Task: estimate the DFT-r2SCAN result for a neutral hafnium-on-tantalum antisite (Hf_Ta) in Nb2Ta2HfC5 (C2/m, No. 12) (30-atom cell).
Answer: density of states within about 0.4 eV of the Fermi energy 0.294 states/eV per atom

Q: What does DFT-PBEsol give for a carbon dopant on a nitrogen site (C_N) (site 3 of 5) in Sc7YN8 (P4/mmm, No. 123) (12.5% C) (remark: doubtful)?
A: The net spin magnetic moment per cell is 0.161 Bohr magnetons and the largest single-site spin moment (m_max) is 0.063 Bohr magnetons.

Task: estimate the DFT-r2SCAN result for Zn8Ta (I4/mmm, No. 139).
Answer: unit cell dimension a 8.205 Å, length of lattice vector c 3.853 Å, volumetric mass density 9.014 g/cm3, average distance from each atom to its closest neighbor 2.654 Å and min. internuclear distance 2.617 Å

Task: estimate the DFT (LDA) result for Mo6Nb (R-3m, No. 166).
Answer: calculated E_gap 0.00 eV

Q: What does DFT-HSE06 give for a neutral palladium-on-bromine antisite (Pd_Br) in PdK5O2Br (P4/mmm, No. 123) (36-atom cell, from the pure elements) (remark: doubtful: it includes the strain energy of another functional's geometry)?
A: The ΔE_f is 4.71 eV.

Q: What does DFT-PBEsol give for CuAuZr (P-6m2, No. 187)?
A: The bulk modulus B is 152 GPa.

Q: What does DFT-PBEsol give for Ni3Co2As2 (Ibam, No. 72)?
A: The lowest zone-center optical phonon frequency (negative if imaginary) is 10.43 cm^-1.

Q: What does DFT-r2SCAN give for AgNa4I5 (R-3m, No. 166)?
A: The volume per atom is 32.6 Å³/atom.

Task: estimate the SevenNet-l3i5 (machine-learned potential) result for a lead dopant on an aluminum site (Pb_Al) in AlCd2LiSe4 (I-4, No. 82) (1 in 5).
Answer: ΔE_sub 1.87 eV

Q: What does MACE-MPA-0 (machine-learned potential) give for ZnCuBa2 (R3m, No. 160)?
A: The formation energy is -0.13 eV atom⁻¹.

Q: What does HSEsol give for a (110)-oriented surface of Sn2Ag4La3Ge2 (C2/m, No. 12) (6.5 Å film) (remark: doubtful: it includes the strain energy of another functional's geometry)?
A: The specific surface energy is 1.18 J m⁻².

Task: estimate the DFT-HSE06 result for HfCo6Ge4 (P-6m2, No. 187).
Answer: density of states within about 0.4 eV of the Fermi energy 0.293 states/eV per atom

Task: estimate the DFT-PBEsol result for a (110)-oriented surface of Pt5Co3 (P4/mmm, No. 123) (9.5 Å film).
Answer: average distance from each atom to its closest neighbor 2.546 Å, separation of the film's two opposite outermost atomic planes 7.585 Å and min. internuclear distance 2.511 Å

Task: estimate the DFT-r2SCAN result for a (100)-oriented surface of ZrBaN2 (P4/nmm, No. 129) (6.2 Å film).
Answer: ionisation energy 2.74 eV

Q: What does r2SCAN+D3(BJ) give for CaMgP2Te5Se (P1)?
A: The formation energy is -0.58 eV atom⁻¹.

Task: estimate the BLYP result for a neutral scandium-on-palladium antisite (Sc_Pd) (4-fold site) in Pd3HfSc2Ge3 (Amm2, No. 38) (36-atom cell, from the pure elements) (remark: doubtful: it includes the strain energy of another functional's geometry).
Answer: ΔE_f 0.83 eV

Task: estimate the r2SCAN+rVV10 result for Sn2W2Te5S3 (P1, No. 1).
Answer: formation energy -0.12 eV atom⁻¹

Task: estimate the BEEF-vdW result for AgRbBr3 (I4/m, No. 87).
Answer: formation energy -1.07 eV atom⁻¹

Q: What does v2-sregTM give for YFeGe2 (R-3m) (remark: not the ground state)?
A: The magnetic moment per atom is 0.32 μB/atom.

Q: What does r2SCAN+rVV10 give for Ga7As5Sb2 (Cm, No. 8)?
A: The calculated electronic gap between occupied and empty levels is 0.000 eV.

Task: estimate the r2SCAN+SOC result for a (101)-oriented surface of AgVZr (P4/nmm, No. 129) (11.8 Å film) (remark: doubtful: it includes the strain energy of another functional's geometry).
Answer: specific surface energy 1.78 J m⁻²

Task: estimate the DFT-PBEsol result for a neutral chromium-site vacancy (V_Cr) in CrTaP (P31m, No. 157) (27-atom cell).
Answer: density of states within about 0.4 eV of the Fermi energy 0.619 states/eV per atom, net spin magnetic moment per cell 0.000 Bohr magnetons and largest single-site spin moment (m_max) 0.000 Bohr magnetons

Q: What does DFT-PBEsol give for a (100)-oriented surface of In5PAs4 (I4/mmm, No. 139) (6.0 Å film)?
A: The specific surface energy is 0.76 J m⁻².

Task: estimate the DFT-HSE06 result for a hafnium dopant on a calcium site (Hf_Ca) in In5ZnCa (P4/mmm, No. 123) (1 in 4).
Answer: ΔE_sub 1.47 eV

Q: What does DFT-PBEsol give for a (100)-oriented surface of ZnCo2Y2 (Immm, No. 71) (6.1 Å film)?
A: The specific surface energy is 1.60 J m⁻².

Task: estimate the DFT-PBEsol result for a (010)-oriented surface of AlAu (Pnma, No. 62) (8.8 Å film) (remark: doubtful).
Answer: density of states within about 0.2 eV of the Fermi energy 0.263 states/eV per atom

Task: estimate the DFT-PBEsol result for a neutral ytterbium-site vacancy (V_Yb) in AuNi4Yb (F-43m, No. 216) (24-atom cell, from the pure elements) (remark: doubtful).
Answer: ΔE_f 4.46 eV

Q: What does SevenNet-l3i5+D3(BJ) (machine-learned potential) give for the (100) surface of Zr2N2O (I4/mmm) (10.0 Å film)?
A: The specific surface energy is 1.09 J m⁻².

Task: estimate the DFT (LDA) result for a zinc dopant on a copper site (Zn_Cu) (site 3 of 6) in Cu2Ag (Cm, No. 8) (1 in 24) (remark: doubtful: it includes the strain energy of another functional's geometry).
Answer: ΔE_sub -0.47 eV

Q: What does DFT (LDA) give for Ca2Ni (Pnma)?
A: The density of states within about 0.4 eV of the Fermi energy is 0.840 states/eV per atom.

Task: estimate the DFT-PBEsol result for Ta3Nb2W5 (P2/m).
Answer: lowest zone-center optical phonon frequency (negative if imaginary) 61.98 cm^-1

Task: estimate the DFT-r2SCAN result for Pd substituting for Au in NiAu2 (I4/mmm) (1 in 18).
Answer: ΔE_sub -0.31 eV